Simulation summary

crystal; symmetry; system; functional; remark; result; observed
Pd2AlSi; P21/c; -; PBEsol; without LO-TO splitting; highest phonon wavenumber at q = 0 (without LO–TO splitting) 390 cm-1; -
monoclinic Sr2GeF8; C2/m, no. 12; -; r2SCAN; -; heat of formation -3.57 eV per atom; -
Ba2CaSe2F2; P-4m2; -; PBEsol; -; CBM effective mass 0.85 m₀; -
monoclinic In4SiO8; C2/m, no. 12; at 12 GPa; r2SCAN; doubtful; hole effective mass (harmonic mean over directions) 3.675 m₀; -
trigonal Fe2Co3; P3m1, no. 156; -2% strain applied along the [0001] axis; TASK; -; net spin moment 2.18 μ_B/atom; -
orthorhombic Zr3NiO; Cmcm, no. 63; ε_biax = +1.5% in the (010) plane; PBEsol+DMFT; -; "max. long-lived d moment (PM state) 0.044 μ_B; max. instantaneous d moment 1.058 μ_B; quasiparticle mass enhancement 1/Z 1.057"; -
rhombohedral Ag2Cr3NbS8; R-3m, no. 166; ferromagnetic alignment; r²SCAN-L; -; maximum site-projected spin moment 2.914 μ_B; -
cubic LaAgZn2; Fm-3m, no. 225; -; PET-OMat-S (machine-learned potential); -; volume per atom 21.2 A^3/atom; -
hexagonal Pu2Ni; P-62m, no. 189; -; PET-OMat-S (machine-learned potential); not the ground state; lowest optical phonon frequency at Γ (imaginary shown as negative) 34.95 cm-1; -
beta-diniobium carbide; -; -3% strain applied along the [11-20] axis; HSE06; -; N(E) within ~0.2 eV of EF 0.307 states/eV per atom; -
trigonal Hf4SnS5Se5; P3m1, no. 156; -; SevenNet-0+D3(BJ) (machine-learned potential); -; volume per atom 22.8 A^3/atom; -
trigonal ordered Mg2Sn0.5Si0.5O4; P3m1, no. 156; +1% strain applied along the [1-100] axis; PBEsol; -; "hole effective mass (harmonic mean over directions) 3.394 m₀; E_strain 0.211 meV/atom; uniaxial tensile stress (negative in compression) 0.637 GPa"; -
ilmenite-type lithium niobate; -; +0.75% strain applied along the [1-100] axis; RS-DDH; -; calculated lowest direct band-gap energy E_dir 6.159 eV; unstrained LiNbO3 (R3c): smallest direct gap 3.8 eV (single crystal, optical absorption)
monoclinic Te2SeSO8; Cm, no. 8; -0.5% strain applied along the [010] axis; PET-OMat-S (machine-learned potential); -; "E_strain 0.256 meV/atom; uniaxial tensile stress (negative in compression) -0.996 GPa"; -
trigonal Cs2MoI3Br3; P-3m1, no. 164; ε_biax = -1% in the (0001) plane; HSE06; -; maximum site-projected spin moment 1.794 μ_B; -
hexagonal Hf6PtAl2; P-62m, no. 189; -; WC; -; calculated band gap 0.00 eV; -
rhombohedral In3B4N6As; R3m, no. 160; -; HSE06; -; calculated band gap 0.00 eV; -
delafossite CuAlO2; R-3m; +1% uniaxial strain along [0001]; mTASK; -; CBM effective mass 0.71 m₀; -
orthorhombic Mg3Pt3Zn2; Immm, no. 71; ε_biax = +0.5% in the (001) plane; r2SCAN; -; "longest Mg bond length in the first coordination shell 2.908 Å; strain perpendicular to the (001) plane -0.535 %"; -
monoclinic C10Br8N2; P21/c, no. 14; -; r²SCAN+rVV10+SOC; -; volume per atom 20.4 A^3/atom; -
monoclinic ScTaCoSi2; C2/m, no. 12; at 4 GPa; r2SCAN; -; N(E) within ~0.2 eV of EF 0.596 states/eV per atom; -
tetragonal Ta4Pt5Pd; P4/mmm, no. 123; +4.5% strain applied along the [100] axis; HSE06; -; volume per atom 16.2 A^3/atom; -
Fe10CoNi; P-1; -; PBEsol; -; volume per atom 11.1 A^3/atom; -
trigonal PbV2O6 (lead metavanadate); P-31m, no. 162; -; r2SCAN; -; volume per atom 12.7 A^3/atom; -